Calculated properties

Crystal & Symmetry & Case & Functional & Remark & Result \\
\hline
low-density amorphous structure of InGaZnO4 at 5.24 grams per cubic centimetre & - & O atom (of a hydroxyl; neighbours Zn at 2.03 Å (which has 4 O), Zn at 2.08 Å (4 O), Zn at 2.10 Å (4 O); H at 0.966 Å; 0.97 Å from the defect) at interstitial H (charge +1; as a hydroxyl; nearest metals Zn at 2.7 Å, Zn at 2.7 Å, Zn at 2.7 Å, Zn at 3.5 Å and In at 3.8 Å) & r2SCAN ΔSCF & a learned potential made the glass; without the cell's charged background, about 0.2 eV higher per unit of positive charge & O 1s BE shift vs. mean O BE of the defect-free film 1.88 eV \\
diamond-cubic Ge & - & carbon interstitial, defect charge +1, spin moment 1 μ_B, 1×10²⁰ defects per cm³, phonon-electron scattering not included & PBEsol (partly with r2SCAN force constants) + T-matrix and Boltzmann transport & the same calculation in r2SCAN missed its lab check on dopants that give free carriers; leaves out scattering by the defect's spin or reorientation; rough, as its electronic state depends on the k-points; the host's gap nearly or wholly closes in this functional; the force constants are rough; sensitive to a small gap between the defect's levels & avg. phonon-defect relaxation rate 1/τ_def (f = 0.5 THz) 0.17 ns⁻¹; avg. phonon-defect relaxation rate 1/τ_def (f = 1 THz) 4.6 ns⁻¹; avg. phonon-defect relaxation rate 1/τ_def (f = 1.5 THz) 120 ns⁻¹; avg. phonon-defect relaxation rate 1/τ_def (f = 2 THz) 71 ns⁻¹; avg. phonon-defect relaxation rate 1/τ_def (f = 3 THz) 50 ns⁻¹; avg. phonon-defect relaxation rate 1/τ_def (f = 4 THz) 8.5 ns⁻¹ \\
bare Ge(001)-2×1 surface & - & reaction Si2H6(g) → Si2H5* + H* (dissociative adsorption; Si2H5 goes to the Sn atom and H to the Ge atom) at neighbouring atoms of two dimers in one row (bare Ge and bare Sn), 2.56 nm² surface cell & r2SCAN+rVV10 & - & TS distance between the Si and Sn atoms that become bonded 2.90 Å; TS distance between the H and Ge atoms that become bonded 1.75 Å; TS bond length of the Si–H bond that is cleaved 1.84 Å; lower limit of the transition-state imaginary frequency 373 cm-1 \\
wurtzite GaN & - & manganese-on-gallium substitution, spin magnetic moments of 2 and 3 μB in charge states +2 and +1, respectively & hybrid DFT (HSE06) & such energies were too low in their lab check & vertical photoluminescence energy for electron capture at charge +2 1.99 eV; vertical absorption energy for exciting a valence band electron to the defect at charge +2 1.22 eV \\
HfCl4 adsorption complex on an amorphous SiO2 surface carrying Si-CH3 groups (4.1 groups/nm²) & - & coverage 0.69 per nm², reacted: split into HfCl3 (on O) and Cl (on Si), 1 Hf-Cl bond opened & RPBE-D3//r2SCAN+rVV10 & not checked against measurements; one small patch, and a learned potential made the glass; other products may be lower & reactive chemisorption energy, gas-phase reference (negative = exothermic) -1.48 eV \\
substitutional As at a site 3.7 Å below the Rh(100) surface & - & - & rev-vdW-DF2 & - & height of the arsenic atom over the uppermost atoms of the pristine surface -3.73 Å; off-site displacement of As 0.00 Å; nearest-neighbor As–Rh distance 2.70 Å; AIM atomic charge q_As 0.17 e; largest shift in a host atom's position 0.03 Å \\
pristine Cu(111) surface & - & reaction MoO2Cl2 → MoOCl2* + O* (dissociative adsorption), 0.88 nm² surface cell & r2SCAN+rVV10 & not checked against measurements & energy of adsorption before reaction, with negative values for bound states -1.45 eV \\
clean hexagonal La2O3(0001) surface & - & top La atom (originally bonded to 6 O) carrying 1 hfac (the surface has 1 H on its O atoms), 1.20 nm² surface cell & r2SCAN+rVV10 & - & net Bader charge on the La atom 2.11 e; summed ligand Bader charge -0.91 e; outward movement of the La atom 0.05 Å; minimum La-surface bond length 2.30 Å; remaining back-bond count of the La atom to the surface 6 \\
pristine Si(001)(2×1) & - & band of the antisymmetric C-H stretch of CH3 bonded to Si (2 modes per cell) at the reacting site after the step SiH3CH3(g) → SiH2CH3* + H* (at neighbouring atoms of two dimers in one row (bare Si and bare Ge)), cell area 2.4 nm² & r2SCAN+rVV10 & the product may have lower forms & harmonic frequency ω of the band's lowest-frequency mode 3091 cm-1; harmonic vibrational frequency of the band's highest mode 3103 cm-1 \\
isolated slab with 8 metal-atom layers built from bulk P42/nmc ZrO2 in the (112) orientation & - & HF adsorbed on both surfaces at 3 per 37 Å² each, indexed to lattice parameters 3.6, 3.6 and 5.2 Å & one-shot HSE06 on r2SCAN+rVV10 orbitals and geometries & not checked against measurements & total energy of the corresponding bulk phase relative to the bulk m-phase (P21/c) 96.6 meV per cation \\
gaseous Hf(SiMe3)Cl3 & - & name: trichloro(trimethylsilyl)hafnium & ωB97X-D3(BJ) & - & hafnium–silicon distance 2.676 Å; Hf(center)–Cl(ligand) distance 2.325 Å; angle subtended at Hf by two Cl atoms 116 degrees; smallest Cl–Hf–Si valence angle 101 degrees; largest angle subtended at Hf by Cl and Si 102 degrees \\
amorphous HfO2 with 6.7 OH per nm² & - & band of the torsion of OH bonded to Hf (mixed with the bend of OH bonded to two Hf; the higher in wavenumber of 2 such; one mode per cell), 1.2 nm² cell & r2SCAN+rVV10 & one small patch, and a learned potential made the glass & share of the assigned vibration in the band 64 % \\
InP & F-43m, No. 216 & C_In at the (110) APB, after a lateral shift from the ideal structure, charge state +1 & DFT (r2SCAN) & - & net atomic charge of C from Bader analysis, site nearest the fault plane -1.12 e; shortest interatomic distance from C at the site adjacent to the fault plane (closest site) 1.956 Å; carbon Bader net charge away from the fault (bulk-like site) -0.98 e; nearest-neighbor distance of C far from the fault 1.985 Å \\
gas-phase dissociative ionization e⁻ + SnCl2(NMe3) → SnCl(NMe3) + Cl⁺ + 2 e⁻ & - & - & ωB97M-V//ωB97X-D3(BJ) & not checked against measurements & 0 K thermochemical threshold energy 17.17 eV \\
otherwise H-covered diamond(111) & - & reaction CH3* → CH2* + H* (decomposition of an adsorbed fragment; the group's H moves to a surface C atom that is two bonds from its site) at two neighbouring top atoms (C-CH3 and bare C), 0.88 nm² supercell & HSE06-D3(BJ)//r2SCAN+rVV10 & not checked against measurements & reaction energy 0.04 eV \\
an isolated pair of neutral Mo and Sn atoms & - & lowest electronic state found, classical scattering by the repulsive part of the potential, by centre-of-mass energy & scalar-relativistic MP2 & not checked against measurements; less sure, as one determinant describes the pair poorly & cross section for momentum transfer at an energy of 100 eV 5.31 Å²; cross section for momentum transfer at an energy of 300 eV 3.34 Å²; cross section for momentum transfer at an energy of 1000 eV 1.87 Å²; cross section for momentum transfer at an energy of 3000 eV 1.02 Å² \\
Mo(NH3)F_ads → MoF_ads + NH3_ads on Mo2N(001) (β phase, Mo/N surface termination) & - & - & harmonic transition-state theory on optB88-vdW//rev-vdW-DF2 & the same calculation in rev-vdW-DF2 missed its lab check on barriers; the program warned about an electronic state & 300 °C reverse rate constant per site at unit coverages, log10(k/s⁻¹) 6.5 \\
H atom transfer from adsorbed CHNH to the Si-terminated TaSi2(10-12) surface, leaving CNH* & - & - & r2SCAN+rVV10//rev-vdW-DF2 & not checked against measurements & reaction energy with each species adsorbed separately 0.03 eV \\
adsorbate-free W(110) & - & C atom (in C2H6N; bonded to 3 H and N; one of 2 alike) of the adsorbed product of the step Ti(NMe2)4 → Ti(NMe2)3* + NMe2*, adsorption density 0.88 nm⁻² & r2SCAN ΔSCF on r2SCAN+rVV10 geometries & its lab check passed, but had no case like this; the product may have lower forms & C 1s core-level binding energy (CLBE, Fermi-level reference, aligned to one measured peak) 285.33 eV \\
the gas-phase dissociative electron attachment e⁻ + SiF3(OMe) → SiF3 + OCH3⁻ & - & - & CCSD(T)//ωB97X-D3(BJ) & not checked against measurements & 0 K thermochemical threshold energy 3.94 eV \\
an isolated pair of neutral He and Au atoms & - & lowest electronic state found, relative to the separate atoms & scalar-relativistic r2SCAN & not checked against measurements & E_int at R = 0.35 Å 717.5 eV; E_int at R = 0.4 Å 505.9 eV; E_int at R = 0.45 Å 363.2 eV; E_int at R = 0.5 Å 265.0 eV; E_int at R = 0.6 Å 147.5 eV; E_int at R = 0.7 Å 86.13 eV \\
4H-SiC & P63mc & B on C's site next to interstitial O, 4H polytype, charge +2, spin 1/2, on the quasi-cubic site of C, about Cs symmetry, nucleus: O with 1 B at 1.32 Å and 2 Si at 1.80 to 1.83 Å, part of the defect, 1.32 Å from the atom with the most spin & hybrid DFT (HSE06) & - & ¹⁷O hyperfine coupling (A_xx + A_yy + A_zz)/3 -14.7 MHz; ¹⁷O dipolar hyperfine coupling T (A∥ = a_iso + 2T) -22.6 MHz; quadrupolar coupling constant χ of oxygen-17 5.93 MHz; nuclear quadrupole coupling asymmetry η 0.86; N↑ − N↓ in the atom's Voronoi cell 0.120 electrons; spin-up minus spin-down s occupation in the atom's PAW sphere 0.002 electrons \\
polar orthorhombic (Pca21) ZrO2 with Ga on 6.25% of the cation sites and F on 3.12% of the anion sites & - & stress-free, one quasi-random Zr30Ga2O62F2 cell, single domain, axis 1 the long one and 3 along the polarization as counted from fluorite & hybrid DFT (HSE06) & not checked against measurements & piezoelectric charge coefficient (d33) -1.5 pm/V; piezoelectric charge coefficient (d31) -6.8 pm/V; piezoelectric charge coefficient (d32) -2.2 pm/V; piezoelectric charge coefficient (d15) -7.8 pm/V; piezoelectric charge coefficient (d24) 8.9 pm/V; substrate-clamped piezoelectric response d33,f along c -3.68 pm/V \\
polar orthorhombic (Pca21) Hf0.5Zr0.5O2 with Gd on 6.25% of the cation sites and compensating vacancies on 1.56% of the O sites & - & (111) film at +2% biaxial strain, one quasi-random Hf15Zr15Gd2O63 cell, uniform polarization reversal with oxygen crossing the cation planes, through Pbcm & HSE06 on r2SCAN+rVV10 geometries & 4f levels left out & computed bandgap energy (at the transition state) 4.97 eV \\
adsorbed layer of W atoms on Si-terminated tetragonal WSi2(112) & - & surface cell area 1.24 nm² & optB88-vdW//rev-vdW-DF2 & not checked against measurements; at best metastable in rev-vdW-DF2 & mean energy of formation per adsorbate from W(s) at 18.5 per nm² 0.87 eV \\
the reaction SiHCl* → SiCl* + H* on Mo(321) & - & - & rev-vdW-DF2 & - & Si–H distance in the transition state, breaking bond 1.95 Å; modulus of the imaginary harmonic frequency of the transition structure on a rigid slab 431 cm-1; net Bader charge on the adsorbate in the activated complex -0.64 e; zero-point energy correction to the forward activation energy -0.05 eV \\
gas-phase reaction SiI3CH3 → SiI2CH3 + I & - & - & PBE0-D3(BJ) & - & molar reaction enthalpy at 298 K 287.3 kJ/mol; entropy change on reaction at a temperature of 298 K and a pressure of 1 bar 150 J/(mol K) \\
aqueous-phase attack of H2O on the oxide of SiGe (modeled by the Ge(OH)3-OSi(OH)3 cluster) with rupture of the Ge–O bond & - & microsolvated by 3 additional waters, in pure water, associative channel & LC-ωPBE-D3(BJ)/SMD//B3LYP-D4 & this method missed its lab check; the vibrations don't confirm a saddle & ΔG(TS4) vs. separated reactants (Ge–O cleavage, 25 °C) 43.7 kJ/mol \\
nitrogen substituted for oxygen near the interface of amorphous Al2O3 with the (001) face of bixbyite In2O3 & - & 7.2 Å inside the bixbyite In2O3 layer, measured from interface 1 & hybrid DFT (HSE06) & one site in one model; includes a wider rearrangement of the stack; this method missed its lab check & +3/+2 transition level above the VBM of bixbyite In2O3 1.07 eV \\
SiO2 on (001) silicon under 1.5% in-plane biaxial compression & - & O atom (bonded to 2 Si at 1.61 Å with an angle of 134°; 2.7 Å into the amorphous SiO2 from the interface) in a stack & r2SCAN ΔSCF on HSE06 geometries & atoms' shifts narrowly missed their lab check; one small model of the interface & O 1s BE shift (reference: mean peak position inside the amorphous SiO2 film) -0.06 eV \\
thermal Ir ALD on Ir(111) using Ir(EtCp)(CO)2 followed by CH3OH & - & doses: 10 Pa for 2 s then 100 Pa for 10 s, with 5 s purges & a mean-field microkinetic model on rev-vdW-DF2 (worse than guessing on published processes) & this model missed its lab check; the precursor already loosens a ligand as it lands; the model has no sink for the precursor's carbon, so any that stays limits growth; no growth of Ir, with solid C favoured; that may be false, as this functional puts deposition too far uphill; a gap in growth may be false, as a full layer can jam in the model & net Ir growth per cycle at 400 °C 0.00 atoms/nm² \\
GaAs & F-43m & recoiling As atom, bonded to 4 Ga, 144-atom cell at 0 K, kicked about 3° off [-1-1-1], 3° from pointing at a bonded neighbour, on a line that passes 0.1 Å from the Ga atom 2.5 Å ahead & r2SCAN molecular dynamics & not checked against measurements & TDE for any surviving defect 10.4 eV; displacement threshold energy E_d for creating a Frenkel pair of any atom 10.4 eV \\